First-principles data

r²SCAN run on a-In–Ga–Zn–O with cation ratio In:Ga:Zn = 1:4:1, In atom (with a share of the trapped electrons; neighbours O at 2.03, 2.21, 2.52 and 2.55 Å; nearest metal Ga at 2.59 Å; 2.82 Å from the defect) at an O vacancy holding one H (charge -1; as H on metal; the missing O was bonded to 3 Ga; nearest metals Ga at 1.8 Å, Ga at 2.0 Å, Ga at 2.3 Å, In at 2.8 Å and Ga at 2.9 Å) (remark: a learned potential made the glass; metals trap two of the electrons, and in HSE06 such forms are almost never as stable as charge +1; includes a lasting rearrangement of the glass) finished: excess s-electron population in the atomic sphere over that of the same atom in the absence of the defect = 0.23
r2SCAN-D4//ωB97X-D3(BJ) run on the gas-phase dissociative electron attachment e⁻ + Si(OH)(OtBu) → Si(OH)⁻ + OtBu (remark: not checked against measurements) finished: thermodynamic threshold energy at 0 K = 4.04 eV
r2SCAN with semicore states run on low-density amorphous InGaZnO₄ (5.53 g/cm³), O atom (bonded to 2 In and 1 Zn at 1.98 to 2.10 Å), quenched, defect-free, sample ID 7 (remark: such values missed their lab check; a learned potential made the glass) finished: ¹⁷O quadrupole coupling C_Q (eQV_zz/h) = 4.80 MHz
ωB97X-D3(BJ) run on transition state of the gas-phase silylation Mo(CH2CHCH2)Cp(CO)2 + SiH4 → Mo(CH2CHCH2)(SiH3)(CO)2 + CpH, singlet pathway finished: r(H–C) for the bond being formed = 1.60 Å, MBO(H···C) for the bond being formed = 0.34
r2SCAN+rVV10 run on NiAl(110) with 1.1 Cl per nm² on the terrace, etch step *AlCl2 + *Cl → AlCl3(g) (the Al is an adatom, and takes Cl from the terrace), simulation cell with a 0.92 nm² cross-section parallel to the surface (remark: not checked against measurements) finished: reaction energy including product desorption = 1.72 eV, reaction energy to the adsorbed products, before desorption = 0.14 eV, desorption energy of the gaseous reaction product = 1.58 eV, E(adsorbed product, lowest form found) − E(reactant state) = -0.10 eV, desorption energy of the gaseous product from its lowest adsorbed form found = 1.82 eV
r2SCAN on HSE06 geometries run on zinc-blende GaAs (F-43m), N on As's site next to a vacancy of Ga, charge -1, spin 1, about Cs symmetry, nucleus: As with 3 Ga at 2.44 to 2.47 Å, 3.61 Å from the atom with the most spin (remark: the isotropic part lacks core polarization; in a test radical the isotropic part was over 25% off the all-electron value) finished: ⁷⁵As isotropic hyperfine coupling constant a_iso = 225 MHz, ⁷⁵As anisotropic hyperfine constant b (A∥ = a + 2b) = 37.0 MHz
r2SCAN on r2SCAN+rVV10 geometries run on Si(100)-(2×1), with one H on each dimer atom, surface Si atom (bonded to 3 Si, and to Sn of the adsorbate; level with the adsorbate-free surface's top heavy atom) beside the adsorbed product of the step Si-H* + Sn(NMe2)4 → Si-Sn(NMe2)3* + HNMe2, coverage 0.85 per nm² (remark: the product may have lower forms) finished: Si Bader charge (ground state) = -0.12 e, Bader charge on core-ionised Si, counting the hole's positive charge = -1.27 e
ωB97M-V without VV10//ωB97X-D3(BJ) run on gaseous BFI2, name: fluorodiiodoborane finished: μ = 0.45 D
HISS run on extra hydrogen atom in an interstitial position near the SiO₂/SiC(11̄00) boundary (4H polytype), host a-SiO₂, depth from interface 2: 5.6 Å, bonded neighbors: 1 O at q = +1, 1 Si at q = -1 (remark: one site in one model; shallow levels aren't counted) finished: lowest-formation-energy charge state with the Fermi level at the valence band edge of 4H-SiC = 1 e, q at E_F = E_CBM (4H-SiC) = -1 e
ωB97X-D3(BJ) run on gaseous TiF3Cl⁺, doublet, cation of: chlorotrifluorotitanium finished: E_ZPE = 0.222 eV, harmonic wavenumber of the lowest-frequency vibration = 61 cm^-1, highest harmonic vibrational frequency = 894 cm^-1
r2SCAN-D4//ωB97X-D3(BJ) run on reaction Rh(SiH₃)(CO)₂(g) + e⁻ → Rh(CO)₂(g) + SiH₃⁻(g) (remark: not checked against measurements) finished: thermodynamic threshold energy at 0 K = 1.50 eV
ωB97M-V/C-PCM//B3LYP-D4 run on reaction of HF₂⁻ with the SiGe oxide model cluster SiF₃-OGe(OH)₃ in water that breaks the Si–O bond, 3 additional explicit water molecules, 1 M etchant, associative pathway, not the lowest path found (remark: this method missed its lab check; rough, as a constrained structure stands in for a saddle) finished: largest free energy barrier at 25 °C measured from the reactants or any preceding minimum = 27.7 kJ mol⁻¹
optB88-vdW//rev-vdW-DF2 run on hfac ligand decomposition on Rh(211) (hfac* → CF₃C(O)CC(CF₃)O* + H*), hfac: hexafluoroacetylacetonate (remark: not checked against measurements) finished: reaction energy relative to isolated adsorbed species, without coadsorbate interactions = 0.41 eV
r2SCAN-D4//ωB97X-D3(BJ) run on gas-phase bond fission of AlCl(NH₂)₂ yielding Al(NH₂)₂ + Cl (remark: not checked against measurements) finished: bond cleavage energy at 0 K = 5.16 eV
HSE06 on r2SCAN+rVV10 geometries run on polar orthorhombic (Pca21) Hf₀.₅Zr₀.₅O₂, (001)-oriented film at -2% epitaxial strain, biaxial, one Hf₁₆Zr₁₆O₆₄ special quasirandom structure, uniform switching in which polar layers become spacers and vice versa finished: calculated VBM–CBM gap (at the transition state) = 6.01 eV
HSE06 on r2SCAN+rVV10 geometries run on baddeleyite-type TiO2 with 3 Zr for Ti in 8 formula units, one quasi-random cell, stress-free (remark: not checked against measurements; these methods wrongly put other TiO2 phases below rutile; the baddeleyite-type cell's phonons weren't tested) finished: total energy with respect to the rutile phase = 26.7 meV per formula unit